Q: What does r2SCAN+rVV10 give for a lone Ta adatom at a step of Al(100) whose edge runs along a close-packed row (remark: the adatom is metastable, as it's lower once it enters or rearranges the surface)?
A: The d_NN(Al) at the step foot is 2.53 Å and the unsigned Hirshfeld atomic spin moment at the foot of the step is 0.63 μB.